SrMgS2 (R-3m, no. 166) by PBEsol -> theoretical band-gap energy 2.4 eV
HfSn2S5Se, nanosheet, biaxial in-plane strain ε = +0.75% by HSE06@PBE -> theoretical band-gap energy 1.6 eV